Computed values

ZrTaV2Se6 (space group P-3c1) by r2SCAN+rVV10 => formation energy per atom -1.1 eV per atom
Zn3O2Te (space group Cc, no. 9) by r2SCAN+rVV10 => formation energy per atom -1.1 eV per atom